{"formula": "hcp Zn", "sg": "P63/mmc", "case": "+1% uniaxial strain along [0001]", "xc": "PET-OMat-S (machine-learned potential)", "minimum optical phonon frequency ω_min at the Γ point (imaginary modes negative) [cm^-1]": 63.03}